* YPd2Ga (Pnma): r²SCAN energy of formation -0.9 eV per atom
* SnZnSb2 (I-42d, no. 122): r²SCAN energy of formation -0.1 eV per atom
* GaNi2Si3 (P-4m2, no. 115): r²SCAN energy of formation -0.4 eV per atom
* Sb2O3 (P21/m, no. 11): r2SCAN+rVV10 energy of formation -1.4 eV per atom [experiment: Sb2O3 (β, cubic, Fd-3m): formation enthalpy = -721 kJ/mol]